HSE06 gives the Cd_{Ge} defect in tetragonal ordered Ge₀.₂₅Si₀.₇₅ (P4̄m2, tetragonal) (alloy with an ordered atomic arrangement) a distance from the Cd atom to its nearest neighbour, Si (charge 0) of 2.47 Å, a displacement of the Cd atom from the lattice site (charge 0) of 0.09 Å, a distance from the Cd atom to its nearest neighbour, Si (charge -1) of 2.48 Å, a displacement of the Cd atom from the lattice site (charge -1) of 0.05 Å, a distance from the Cd atom to its nearest neighbour, Si (charge -2) of 2.48 Å and a displacement of the Cd atom from the lattice site (charge -2) of 0.01 Å.
r2SCAN gives the Cd_{Ge} defect in zinc-blende Ge₀.₅Si₀.₅ a distance from the Cd atom to its nearest neighbour, Si (charge 0) of 2.47 Å, a displacement of the Cd atom from the lattice site (charge 0) of 0.04 Å, a distance from the Cd atom to its nearest neighbour, Si (charge -1) of 2.44 Å and a displacement of the Cd atom from the lattice site (charge -1) of 0.02 Å.